Calculated properties

We ran DFT-HSE06 on S substituting for As (site 1 of 2) in Ga5As3Se3 (Pmm2) (1 in 12) and found that its substitution energy is 0.93 eV.

When the (001) surface of WRh2 (I4_1/amd) (22.9-Å-thick slab) is calculated with DFT-HSE06 (remark: doubtful: it includes the strain energy of another functional's geometry), the surface energy σ is 3.47 J m-2.

When Cu substituting for Rh in RhPd7 (Fm-3m) (1 in 4) is calculated with DFT-HSE06 (remark: doubtful), the substitution energy is -3.26 eV.

When the (110) surface of L21 TiMn2Al (10.4-Å-thick slab) is calculated with WC (remark: doubtful: it includes the strain energy of another functional's geometry), the surface energy σ is 2.57 J m-2.

When a strontium atom occupying an yttrium lattice site in ThSi2-type yttrium disilicide (1 out of 10) is calculated with HSE12s, the electronic density of states near the Fermi level (within about 0.4 eV) is 0.368 states/eV per atom.

When LaPdAgSn2 (P4/nmm) is calculated with DFT-r2SCAN, the length of lattice vector a is 4.598 Å and the lattice parameter c is 11.14 Å.

We ran DFT-r2SCAN on As substituting for Ge in YFe2Ge2 (I4/mmm) (10% As) (remark: doubtful) and found that its total spin magnetic moment of the cell is 22.06 μB.

When neutral interstitial hafnium in ordered Hf0.5Zr0.5Se1.5Te0.5 (Pm) (24-site supercell, all Δμ = 0 relative to the elemental phases) is calculated with PET-OMat-S+D3(BJ) (machine-learned potential), the defect formation energy is -1.09 eV.

When the (100) surface of Cu2HfS3 (P2_1/m) (12.1-Å-thick slab) is calculated with r2SCAN+D3(BJ)-ATM, the electron affinity χ is 4.32 eV.

When neutral antisite gallium on the indium sublattice (next to 1 In and 3 Se) in In2GaSe3 (C2/m) (36-site supercell, all Δμ = 0 relative to the elemental phases) is calculated with r2SCAN+D3(BJ), the defect formation energy is 0.05 eV.

When a carbon atom occupying a tin lattice site in ordered Sn0.375Ge0.625 (P-43m) (with 8.33% carbon) is calculated with DFT-r2SCAN, the electronic density of states near the Fermi level (within about 0.4 eV) is 0.066 states/eV per atom.

When a sheet of SrH2S2 (P-3m1) (1-layer slab) is calculated with HSE06+D3, the computed VBM–CBM gap is 4.93 eV.

When a lanthanum atom occupying a strontium lattice site (5-fold site) in Sr5InGa5 (P-6m2) (1 out of 15) is calculated with optB88-vdW (remark: doubtful: it includes the strain energy of another functional's geometry), the substitution energy is -0.16 eV.

We ran DFT-PBEsol on Zr2CrTi2Mn (Cmcm) and found that its electronic density of states near the Fermi level (within about 0.4 eV) is 1.099 states/eV per atom, its Hill shear modulus is 34.99 GPa, its modulus of elasticity (Hill average) is 97.17 GPa, its ω_max(Γ) of the simulation cell is 313.5 1/cm, its Poisson's ratio νH in the Hill approximation is 0.389 and its longitudinal sound velocity vl (polycrystalline) is 5.389 km/s.

When a neutral molybdenum vacancy in TiMoAl4 (I-4m2) (supercell of 48 atoms) is calculated with DFT-r2SCAN, the average outward movement of the atoms coordinating the defect site is -0.021 Å.

We ran r2SCAN+rVV10 on the (001) surface of CoNi4 (I4/m) (3.5-Å-thick slab) and found that its work function Φ is 5.01 eV.